With r²SCAN, we obtain for CuMgY (space group P-62m, No. 189) a ΔHf of -0.2 eV/atom.
With r²SCAN, we obtain for Hg4Li5Pb (space group P4/mmm, No. 123) a 5d orbital population per Hg atom (occupied states) of 10, an EF-referenced center of mass of the occupied Hg 5d partial DOS of -7.66 eV, a 6s orbital population per Pb atom (occupied states) of 1.7, an EF-referenced center of mass of the occupied Pb 6s partial DOS of -8.45 eV, a 6p orbital population per Pb atom (occupied states) of 3.0 and an EF-referenced center of mass of the occupied Pb 6p partial DOS of -2.19 eV.